Measurements on Mo (bcc, Im-3m) find a mean surface energy of 2.2 J/m². With r²SCAN, we obtain for the (110) surface of Mo [Im-3m] (15.5 Å film) a surface energy γ of 3.00 J/m².